Computed values

[HSE06-D3(BJ) on r2SCAN+rVV10 geometries] AbC CbA-stacked bilayer HfSe2 with antiparallel layer orientation, compressed along the stacking direction at 4 GPa, stacking written bottom first, anions in caps (remark: not checked against measurements; sensitive to the layer spacing, which this method didn't relax): energy (enthalpy) measured from the AbC AcB registry = 261.79 meV per unit cell
[HSE06-D3(BJ) on r2SCAN+rVV10 geometries] stack of two oppositely oriented HfS2 monolayers halfway between the AbC AcB and AbC BaC arrangements, compressed along the stacking direction at 8 GPa, stacking written bottom first, anions in caps (remark: not checked against measurements; sensitive to the layer spacing, which this method didn't relax): energy (enthalpy) measured from the AbC AcB registry = 63.11 meV per unit cell
[LDA] an antiparallel bilayer of ZrSe2 in AbC CbA stacking, under a vertical pressure of 2 GPa, sites lettered from the bottom, anions in capitals (remark: not checked against measurements; rough, as the gap is nearly or fully closed): energy (enthalpy) measured from the AbC AcB registry = 127.15 meV per unit cell, interlayer separation measured between the facing planes of atoms = 3.199 Å
[r2SCAN+rVV10] antiparallel bilayer of SnSe2 with its upper layer shifted 1/6 of the cell's long diagonal from AbC CbA stacking, under a vertical pressure of 1 GPa, sites lettered from the bottom, anions in capitals, AbC AcB is at 1/3 (remark: not checked against measurements): energy (enthalpy) measured from the AbC AcB registry = 92.78 meV per unit cell, interlayer separation measured between the facing planes of atoms = 3.369 Å, out-of-plane potential difference (top minus bottom, in vacuum) = 9.9 mV
[HSE06-D3(BJ) on r2SCAN+rVV10 geometries] stack of two oppositely oriented PtS2 monolayers halfway between the AbC AcB and AbC BaC arrangements, compressed along the stacking direction at 2 GPa, stacking written bottom first, anions in caps (remark: not checked against measurements; sensitive to the layer spacing, which this method didn't relax): energy (enthalpy) measured from the AbC AcB registry = 52.51 meV per unit cell